DFT results

When MgLuCu3Ag (space group R3m) is calculated with HSE06, the calculated E_gap is 0.0 eV.
When YZn3Ni2 (space group No. 65) is calculated with PBEsol, the calculated E_gap is 0.0 eV.
We ran r2SCAN on Y2AlInO6 (space group No. 8) and found that its calculated E_gap is 3.3 eV.
We ran LC-ωPBE on Ti2N2S (space group No. 139) and found that its calculated E_gap is 6.0 eV.
We ran HSE06 on La2Cu2I (space group No. 187) and found that its calculated E_gap is 0.0 eV.
When Mg3Zn3S2Te4 (space group Cm) is calculated with r2SCAN, the calculated E_gap is 1.8 eV.
We ran HSE06 on ZrTaSi (space group No. 139) (+4.5% shear strain between [001] and [100]) and found that its calculated E_gap is 0.0 eV.
We ran PBE0-1/3 on YAl3N4 (space group No. 160) and found that its calculated E_gap is 5.1 eV.
We ran PBEsol+DMFT on Nb4CN3 (space group No. 25) and found that its calculated E_gap is 0.0 eV.
When SrAl4S7 (space group No. 15) is calculated with HSE06, the calculated E_gap is 3.9 eV.
When CdPbF6 (space group R-3) is calculated with vdW-DF-cx, the calculated E_gap is 2.5 eV.
We ran HSE06 on La2Y2O4TeSe (space group No. 38) (-2% biaxial strain in the (001) plane) and found that its calculated E_gap is 2.9 eV.
When WPtRh (space group No. 129) (on the lattice of WPtCu) is calculated with HSE06, the calculated E_gap is 0.0 eV.
When Cd3Zn4Se7 (space group No. 160) is calculated with r2SCAN, the calculated E_gap is 1.2 eV.
We ran DSH on NaLi5H4At2 (space group No. 21) and found that its calculated E_gap is 4.8 eV.
We ran LDA on ScAlWO6 (space group No. 149) and found that its calculated E_gap is 2.8 eV.